Calculated properties

[r2SCAN] Br2O11Te6 (space group Cmcm), +1.5% shear strain between [001] and [010]: hole effective mass (harmonic mean over directions) = 1.119 mₑ, strain energy per atom = 0.290 meV/atom, tangential stress = 0.351 GPa
[AM05] HfO6Zr2 (space group P-3m1), at 10 GPa: hole effective mass (harmonic mean over directions) = 0.703 mₑ
[PBE] CaO2Pb (space group P-6m2): hole effective mass (harmonic mean over directions) = 0.757 mₑ, Voigt–Reuss–Hill shear modulus = 30.12 GPa, aggregate Young's modulus Y (VRH) = 81.21 GPa, second-order elastic constant C11 = 122.2 GPa, second-order elastic constant C12 = 82.20 GPa
[PBEsol] LiTaO3 (space group R-3c), +1.5% biaxial strain in the (0001) plane (remark: doubtful): hole effective mass (harmonic mean over directions) = 0.817 mₑ
[PBE] O3Y2 (space group R-3c) (remark: doubtful): hole effective mass (harmonic mean over directions) = 2.127 mₑ
[PBE+D3(BJ)] CsCdF2I (space group Pmmm), +1% biaxial strain in the (001) plane, other dimensions held: hole effective mass (harmonic mean over directions) = 0.714 mₑ, strain energy per atom = 1.376 meV/atom, average in-plane stress (σ_xx + σ_yy)/2 (tensile > 0) = 0.792 GPa
[PBE] I6K2Pt (space group Fm-3m) (remark: doubtful): hole effective mass (harmonic mean over directions) = 0.858 mₑ
[PBEsol+D3(BJ)] As3N5 (space group Imm2), -2.4% biaxial strain in the (100) plane: hole effective mass (harmonic mean over directions) = 1.295 mₑ
[PW91] HfSiC2 (space group R3m) (remark: doubtful): hole effective mass (harmonic mean over directions) = 1.321 mₑ
[PBE] C5Si4Ti (space group P3m1): hole effective mass (harmonic mean over directions) = 0.747 mₑ
[WC] O2PbSn, ultrathin sheet: hole effective mass (harmonic mean over directions) = 2.761 mₑ
[PBE+D3(BJ)] CdO4Sn2Zn (space group P4/nmm): hole effective mass (harmonic mean over directions) = 0.662 mₑ